{"formula": "O6SrTi2Y", "sg": "Pmn2_1, #31", "xc": "r2SCAN meta-GGA", "largest atomic moment [μB]": 0.36, "magnetisation [T]": 0.10, "size of the spin polarisation at Fermi level [%]": 98, "lead of parallel spins over the best other order [meV per magnetic atom]": 18}